wurtzite boron nitride, (10-10) plane strained biaxially by -1.2% by DFT (r2SCAN) => strain energy Es 6.113 meV atom⁻¹, mean biaxial stress (tension positive) -13.40 GPa
silver aluminium sulfide (AgAlS2) (P3m1), [0001] axis strained by +1.5%, remaining dimensions unchanged by DFT (PBE) => strain energy Es 2.071 meV atom⁻¹, tension-positive uniaxial stress 2.436 GPa